formula  space group  observed  theory  result
monoclinic La<sub>8</sub>As<sub>2</sub>O<sub>8</sub>Se  C2/m  -  r2SCAN+rVV10  density 5.86 g/cm³; energy above competing phases 68 meV/atom; cohesive energy 6.63 eV/atom
monoclinic ordered GeSe<sub>0.5</sub>S<sub>0.5</sub>  P2<sub>1</sub>/m  -  r2SCAN+rVV10  density 4.22 g/cm³; energy above competing phases 31 meV/atom; cohesive energy 3.71 eV/atom; states at Fermi level 0.05 per eV per atom
MnRuSn  P21/m  -  DFT-r2SCAN  density 9.28 g/cm³; cohesive energy 4.38 eV/atom; states at Fermi level 0.495 per eV per atom
orthorhombic ordered Ga<sub>0.75</sub>Al<sub>0.25</sub>N  Pmn2<sub>1</sub>  -  DFT-r2SCAN  density 5.45 g/cm³; energy above competing phases 2 meV/atom; cohesive energy 4.80 eV/atom
orthorhombic Rb<sub>3</sub>Cu<sub>5</sub>Se<sub>5</sub>  Imm2  -  r2SCAN+rVV10  density 4.85 g/cm³; energy above competing phases 42 meV/atom; cohesive energy 3.46 eV/atom; states at Fermi level 0.50 per eV per atom
monoclinic MgAlSiP<sub>3</sub>  Cc  -  DFT-r2SCAN  density 2.29 g/cm³; energy above competing phases 22 meV/atom; cohesive energy 3.93 eV/atom
Ba4Al8O15  P6322  -  r2SCANh  density 4.10 g/cm³; energy above competing phases 26 meV/atom
ferroelectric LiNbO<sub>3</sub>  -  density 4.7 g/cm³ (point group 3m, single crystal)  DFT-r2SCAN  density 4.64 g/cm³; energy above competing phases -27 meV/atom; cohesive energy 6.10 eV/atom
orthorhombic YTcRu  Ima2  -  DFT-r2SCAN  density 8.81 g/cm³; cohesive energy 5.81 eV/atom; states at Fermi level 0.813 per eV per atom
orthorhombic Pb<sub>3</sub>Bi<sub>2</sub>Te<sub>6</sub>  Fddd  -  r2SCAN+rVV10  density 7.77 g/cm³; energy above competing phases 59 meV/atom; cohesive energy 3.01 eV/atom
Be15CrO16  P-4m2  -  r2SCAN+U  density 3.24 g/cm³; energy above competing phases 22 meV/atom
trigonal W<sub>2</sub>Si<sub>3</sub>As<sub>3</sub>S<sub>4</sub>  P312  -  r2SCAN+D4  density 5.22 g/cm³; energy above competing phases 24 meV/atom
trigonal ordered Cd<sub>0.5</sub>Zn<sub>0.5</sub>MoN<sub>2</sub>  P-3m1  -  DFT-r2SCAN  density 8.42 g/cm³; energy above competing phases 103 meV/atom; cohesive energy 4.41 eV/atom; states at Fermi level 0.05 per eV per atom
tetragonal Cr<sub>2</sub>MoO<sub>6</sub>  P4<sub>2</sub>/mnm  -  r2SCAN+U  density 5.29 g/cm³; energy above competing phases 12 meV/atom
rutile-type CaCl<sub>2</sub>  -  CaCl2 (Pnnm): cohesive energy 290 kcal/mol (total bonding energy per mole of formula units); CaCl2 (hydrophilite, Pnnm): density 2.15 g/cm³  DFT-r2SCAN  density 2.16 g/cm³; cohesive energy 4.28 eV/atom
rhombohedral Sc<sub>2</sub>PbC  R-3m  -  DFT-PBEsol  density 7.00 g/cm³; energy above competing phases 7 meV/atom; states at Fermi level 0.48 per eV per atom